Computed values

crystal; system; theory; remark; forward barrier height from the neighboring reactant-side minimum to the saddle point [eV]; intrinsic reverse barrier from the local minimum adjoining the transition state on the product side [eV]
the reaction chd* → cyclo[CH2CHCHCHCHCH]* + H* on Pt(111); chd: 1,3-cyclohexadiene; non-spin-polarized r²SCAN+rVV10//rev-vdW-DF2; "the same calculation in rev-vdW-DF2 missed its lab check; these minima needn't be the lowest"; 0.598; 0.974
the reaction SiH* → H* + Si* on NiSi(010); -; non-spin-polarized r²SCAN+rVV10//rev-vdW-DF2; "the same calculation in rev-vdW-DF2 missed its lab check; these minima needn't be the lowest"; 0.012; 0.404